SrZrN2 (space group P6_3/mmc) | r2SCAN meta-GGA | minimum site-exchange energy of two unlike atoms 2.67 eV
ErCo3Si2 (space group P63/mmc), (20-21) surface, no spin | r2SCAN meta-GGA | specific surface energy 2.41 J m-2